[rev-vdW-DF2//r²SCAN+rVV10] amorphous SiO2 with 4.1 F per nm², etch step (*O)SiF3 + HF(g) + NH3(g) → *OH + NH3(g) + SiF4(g) (HF breaking the last Si-O back bond, with NH3 as the proton's relay; once the site has reacted with 1 HF), at the Si that starts bonded to F at 1.56, F at 1.57, F at 1.57 and O at 1.61 Å, whose 1.61 Å bond breaks, 1.45 nm² cell (remark: r2SCAN+rVV10 missed its lab check on barriers; a barrierless path may exist; a higher saddle may lie on the way; one patch of a glass that a learned potential made; one site of one small amorphous model; the saddle covers only a later part of the step; the surface is metastable, as it has a lower form): ΔE‡ measured from the separated reactants = -1.16 eV